Computed values

## TiNb2Al2 [P4/mbm], neutral H interstitial, 30-atom cell
GGA-PBEsol results
DOS within ~0.4 eV of EF: 0.688 states/eV per atom